First-principles data

Compound	Space group	Case	Theory	Remark	Result
Cu2GeS3	Imm2	biaxial ε_∥ = +4.5%, (100) plane	r2SCAN meta-GGA	doubtful	energy relative to the unstrained cell 30.87 meV/atom
CoFe2Ni	P4/mmm	biaxial ε_∥ = -3%, (110) plane	MACE-MPA-0 (machine-learned potential)	-	energy relative to the unstrained cell 25.78 meV/atom; mean in-plane stress, positive in tension -12.54 GPa
TiCo7	Fm-3m	-2.25% biaxial strain in the (001) plane, other dimensions held	DFT-LDA	doubtful	energy relative to the unstrained cell 17.82 meV/atom; mean in-plane stress, positive in tension -10.66 GPa
Cd3Hg2Se2Te3	Cm	biaxial ε_∥ = -0.8%, (001) plane	Stillinger-Weber (force field)	-	energy relative to the unstrained cell 1.071 meV/atom; mean in-plane stress, positive in tension -0.689 GPa
Ag2BaGeS3Se	P21	biaxial ε_∥ = -1%, (100) plane	r2SCAN meta-GGA	-	energy relative to the unstrained cell 1.061 meV/atom; mean in-plane stress, positive in tension -0.646 GPa
CoTa	Pm-3m	-3% biaxial strain in (001), no Poisson relaxation	r2SCAN meta-GGA	not the ground state; doubtful	energy relative to the unstrained cell 43.25 meV/atom; mean in-plane stress, positive in tension -17.12 GPa
monoclinic Bi2O3	-	biaxial ε_∥ = +1.5%, (001) plane	GGA-PBEsol	-	energy relative to the unstrained cell 2.618 meV/atom; mean in-plane stress, positive in tension 1.772 GPa
Be2STe3Zn2	R3m	shear strain of +3.38% between the [11-20] and [0001] directions	r2SCAN meta-GGA	-	energy relative to the unstrained cell 2.512 meV/atom; shear stress 1.023 GPa
C8H12N4	P-1	uniaxial strain ε = -2.4% along [001]	rVV10	-	energy relative to the unstrained cell 0.152 meV/atom; uniaxial stress, positive in tension -0.227 GPa
S2W	-	ultrathin sheet, under an in-plane biaxial strain of +0.5%	GFN1-xTB (tight binding)	-	energy relative to the unstrained cell 0.637 meV/atom; mean in-plane stress, positive in tension 0.682 N/m
Ba6MoO12W	R-3	biaxial ε_∥ = -2%, (10-10) plane	GGA-PBEsol	doubtful: two programs disagree under PBEsol	energy relative to the unstrained cell 5.749 meV/atom
chalcopyrite ZnSnP2	I-42d	+1% biaxial strain in the (110) plane	PBEsol+D3	-	energy relative to the unstrained cell 2.280 meV/atom; mean in-plane stress, positive in tension 1.598 GPa